Computed values

trigonal Na<sub>2</sub>InCl<sub>3</sub> (P-3m1, #164) by DFT-PBEsol => volume 24.5 Å^3/atom